{"formula": "GeSi4S6", "sg": "F-43m", "xc": "r²SCAN", "cell volume per atom [Å3/atom]": 24.8}
{"formula": "Ru2ZrSb", "sg": "I4/mmm", "xc": "r²SCAN", "shear modulus [GPa]": 52, "modulus of elasticity [GPa]": 143}
{"formula": "FeNiSi₂", "sg": "P2₁", "case": "double counting: fixed, bands: r2scan, kelvin: 600, wavelength: 5000", "xc": "r2SCAN+DMFT at 600 K with a fixed double counting, paramagnetic, from the conductivity under 0.5 eV", "ħω_p (DMFT, σ(ω) integrated from 0 to 0.5 eV) [eV]": 1.78}
{"formula": "Ag₂ZnSiTe₄", "sg": "I-42m", "xc": "revTPSS", "magnetic moment per atom [μ_B/atom]": 0.00}
{"formula": "Li₃Ag₅Si₄P₈", "sg": "P2", "xc": "r²SCAN", "mean sound velocity (Debye average) [km s⁻¹]": 3.22, "fastest elastic wave speed in any crystal direction [km s⁻¹]": 6.21, "slowest speed of sound in any crystal direction [km s⁻¹]": 2.14, "characteristic acoustic impedance of the polycrystalline material [MRayl]": 23.1, "amorphous limit of the lattice thermal conductivity at 300 K from the Cahill model [W/m-K]": 0.82}
{"formula": "NaSbSe₂", "sg": "R-3m", "xc": "HSE", "assured electron complexity factor (HSE06)": 1.4, "assured conduction-band density of states effective mass at the HSE06 level [m_0]": 0.26, "HSE06 minimum same-k energy spacing from the lowest conduction band to the next near the conduction band minimum (up to 5 eV) [eV]": 1.14, "average effective mass of the heavier carrier (HSE06) [m_0]": 0.82}
{"formula": "Cu₂MgO₄", "sg": "I4₁/amd", "xc": "r2SCAN+U", "shear modulus [GPa]": 28, "modulus of elasticity [GPa]": 77}
{"formula": "majindeite (Mg₂Mo₃O₈)", "xc": "DD-r2SCANH with spin-orbit coupling", "lowest direct band-to-band transition energy minus band gap in DD-r2SCANH [eV]": 0.00}